First-principles data

- AcScZn2Al2 (P-3m1, No. 164): DFT (r2SCAN) shortest Zn–Al distance 2.56 Å, shortest Sc–Zn distance 2.93 Å, shortest Ac–Al distance 3.46 Å
- SrPt3Ga6 (P21/m, No. 11): DFT (r2SCAN) shortest Pt–Ga distance 2.45 Å, shortest Sr–Ga distance 3.18 Å